Computed values

At the revPBE+D3 level, copper aluminate spinel shows a spin moment of Cu of 0.63 μB.